DFT results

At the a mean-field microkinetic model on rev-vdW-DF2 (worse than guessing on published processes) level, thermal ALD of PtSi on Si-terminated PtSi(011) (axes b < a < c) from Pt(CH3)3Cp, then SiH4, then H2 (doses: 10 Pa for 2 s then 100 Pa for 10 s then 100 Pa for 10 s, with 5 s purges) (remark: this model missed its lab check; the model has no sink for the precursor's carbon, so any that stays limits growth; saturation is unsure, as dense layers rebuild the surface; no growth of PtSi, with solid C favoured; that may be false, as this functional puts deposition too far uphill) shows a net growth per cycle of platinum at a deposition temperature of 200 °C of 0.00 atoms/nm² and a net growth per cycle of silicon at a deposition temperature of 200 °C of 0.00 atoms/nm².